Compound	Space group	Case	Method	Remark	Result
ScAsO4	P21/c	-	r²SCAN+rVV10	-	crystal density 4.94 g/cm^3; decomposition energy (negative if stable) 102 meV/atom; cohesive energy (E_coh) 5.54 eV per atom
RuIr2Zn9	P-3m1	-	r²SCAN	-	V/N 14 Å3/atom
tetragonal AlIr4Fe2Mg	P4/mmm, No. 123	neutral V_Fe	r²SCAN	-	M_tot(with vacancy) − M_tot(pristine) -6.97 Bohr magnetons
trigonal Zr2ThLi6N6	P-31m, No. 162	-	r²SCAN	-	net spin moment 0.0 μ_B/atom
monoclinic TaGaCaO5	C2/c, No. 15	-	HSE06, of the electrons alone, at long wavelengths	-	birefringence Δn 0.038; refractive index n 1.907
monoclinic Ag2SiS3	Cc, No. 9	-	HSE	-	theoretical electronic band gap 2.6 eV
monoclinic Al3F11	P21/c, No. 14	-	PBE0	-	net spin moment 0.0 μ_B/atom
cubic NdCsTe2	Fd-3m, No. 227	(100) face	r²SCAN+rVV10	4f levels left out	electron affinity χ from a semilocal functional 3.15 eV; semilocal IP 4.42 eV
orthorhombic NbLiSiO5	Cmme, No. 67	-	GGA-PBEsol	-	crystal density 3.76 g/cm^3; decomposition energy (negative if stable) 50 meV/atom
tetragonal Hg2MnHf3	P4/nmm, No. 129	-	r²SCAN	-	V/N 20 Å3/atom
rhombohedral IrIn6O12	R-3, No. 148	-	HSE	-	theoretical E_g^dir 1.91 eV
Ac2Ti3O9	I4/mcm	-	HSE	-	theoretical electronic band gap 3.7 eV
KLa2CuMo4O16	P1	-	r²SCAN	-	heat of formation -2.5 eV per atom
rhombohedral ScLiTe2	R-3m, No. 166	-	G0W0 with spin-orbit coupling	-	theoretical electronic band gap 1.4 eV
cubic MoW3	Fm-3m, No. 225	(331) face	r²SCAN	-	surface formation energy 3.6 J m⁻²
SrPdTe	P213	-	r²SCAN	-	net spin moment 0.0 μ_B/atom